First-principles data

Calculations on RuCoNiGe6 [P3m1] with PBEsol yield a volume per atom of 15.5 Å3/atom.
With r²SCAN+SOC, we obtain for As3MoTaW [P-6m2] (on the lattice of TaWMoP3) a density of electronic states g(E) within roughly 0.4 eV on either side of the Fermi level of 0.387 states/eV per atom.